DFT results

N4 Nb3 O4 Ta1 (Cm) by AM05 (remark: doubtful: it includes the strain energy of another functional's geometry) → enthalpy of mixing ΔH_mix from the C2/m end members TaNO and NbNO 6.797 meV atom⁻¹